Computed values

Ag₃CuGe₄P₄S₄ (space group R3m) by SCAN+rVV10 (remark: doubtful: it includes the strain energy of another functional's geometry) -> ΔH_mix relative to CuGePS (R3m) and AgGePS (R3m) 15.03 meV/atom